| crystal | system | method | remark | electric quadrupole coupling constant C_Q of the O-17 nucleus [MHz] |
|---|---|---|---|---|
| a-GaZnO (Ga:Zn = 1:1) | O atom (bonded to 1 Ga and 3 Zn; 3.17 Å from the defect) at an O vacancy (charge 0; the missing O was bonded to 1 Ga and 2 Zn; nearest metals Ga at 1.4 Å, Zn at 1.5 Å, Zn at 1.8 Å, Ga at 3.3 Å and Ga at 3.4 Å) | HSE06 on r2SCAN geometries | such values missed their lab check; a learned potential made the glass | -2.29 |